First-principles data

With r²SCAN, we obtain for a Ga atom (neighbours O at 1.80, 1.83 and 1.89 Å; H at 1.58 Å; nearest metal Zn at 2.82 Å; 1.58 Å from the defect) at an O vacancy holding one H (charge 0; as H on metal; the missing O was bonded to 2 Ga and 1 Zn; nearest metals Ga at 1.8 Å, Ga at 1.8 Å, Zn at 1.9 Å, Zn at 3.3 Å and Zn at 3.4 Å) in amorphous Ga-Zn oxide (Ga:Zn = 1:5) (remark: a learned potential made the glass; it may ionize in a larger cell; this form is never the stable one in HSE06) a site-projected s spin magnetisation (PAW sphere) of 0.001 electrons, an on-site p spin magnetisation within the PAW radius of 0.006 electrons and a d-projected spin population within the atomic PAW sphere of 0.009 electrons.